Calculated properties

1. VZn₃/AlGaN₂(0001) contact: r2SCAN with HSE06 band edges (remark: this method failed its lab check) φBn 1.00 eV, φBp 3.18 eV
2. KTaO3/SrSnO3 on KTaO3(001): a dielectric-dependent hybrid+SOC (remark: this method failed a lab check: barrier for electrons) conduction band offset Ec(SrSnO₃) − Ec(KTaO₃) 0.322 eV
3. P42/n Zr3Ge(100) on P63/mmc C(0001): r2SCAN+rVV10 work of separation per unit area 1.33 J/m^2, shortest distance across the interface 2.33 Å, work function of Zr₃Ge minus that of C -0.88 eV
4. Tl(0001) bonded to corundum-type Ga₂O₃(0001): r2SCAN+rVV10 separation between the metal and substrate slabs 2.21 Å
5. Sb(0001) bonded to baddeleyite-type ZrO₂(111): r2SCAN+rVV10 (remark: this method failed a lab check: a work of adhesion's change between two substrates) interface separation energy 0.32 J/m^2, work of adhesion (lesser of the work of separation and twice the metal surface energy) 0.32 J/m^2
6. Au(111) bonded to CaF₂(111): r2SCAN+rVV10 (remark: this method failed a lab check: a work of adhesion's change between two substrates) interface separation energy 0.42 J/m^2, work of adhesion (lesser of the work of separation and twice the metal surface energy) 0.42 J/m^2, Young's contact angle 131 deg
7. L10 MnPt(001)/fcc Cu(100) stack: r2SCAN+rVV10 work of separation per unit area 3.51 J/m^2, shortest distance across the interface 2.44 Å, work function of MnPt minus that of Cu 0.58 eV
8. α-Cr₂O₃(0001) grown on hexagonal MnTe(0001): r2SCAN+rVV10 with HSE06 band edges valence band offset Ev(Cr₂O₃) − Ev(MnTe) -1.01 eV, conduction band offset Ec(Cr₂O₃) − Ec(MnTe) 2.47 eV
9. InAs/In₀.₁₈₇₅Al₀.₀₆₂₅Ga₀.₇₅As₀.₃₇₅Sb₀.₆₂₅ heterojunction grown on InAs(001): HSE06+SOC valence band offset Ev(InAs) − Ev(In₀.₁₈₇₅Al₀.₀₆₂₅Ga₀.₇₅As₀.₃₇₅Sb₀.₆₂₅) -0.437 eV, calculated bandgap of InAs 0.300 eV
10. a-Ta₀.₇Pr₀.₃O₂.₂/GaN: r²SCAN (remark: a learned potential made the glass) ρ (insulator) 7.205 g/cm³, optical dielectric constant of the insulator 4.013
11. hexagonal Ru(0001)/tetragonal AlGaAs₂(100) [zincblende (110)] stack: r2SCAN+rVV10 shortest distance across the interface 2.39 Å, interface dipole 0.96 eV
12. monoclinic HfTe₃(001)/cubic CoAl(110) stack: r2SCAN+rVV10 work of separation per unit area 1.65 J/m^2, shortest distance across the interface 2.52 Å, work function of HfTe₃ minus that of CoAl -0.19 eV
13. cubic InAs(100) grown on cubic CuI(100), fit 2: HSE (remark: not checked against measurements) valence band offset Ev(InAs) − Ev(CuI) -0.41 eV, conduction band offset Ec(InAs) − Ec(CuI) -2.67 eV
14. monoclinic Te₂O₅(001)/tetragonal MgF₂(101) stack: r2SCAN+rVV10 work of separation per unit area 0.97 J/m^2, shortest distance across the interface 2.00 Å, interface dipole -0.03 eV
15. cubic BeSe(110) grown on post-perovskite CaPtO₃(110): r2SCAN+rVV10 with HSE06 band edges valence band offset Ev(BeSe) − Ev(CaPtO₃) -0.15 eV, conduction band offset Ec(BeSe) − Ec(CaPtO₃) 0.08 eV
16. ScCo on β-Ga2O3(001): r²SCAN γ_int -2.75 J/m^2